We ran r2SCAN on HSE06 geometries on Y on Hf's site next to interstitial H in HfO2 (Pca21) (charge +1, spin 1/2, about C1 symmetry, nucleus: Hf with 7 O at 2.09 to 2.25 Å, 2.1 Å from the atom with the most spin) (remark: the electron may be partly the host's own) and found that its net unpaired spin inside the atomic Voronoi polyhedron is -0.011 electrons.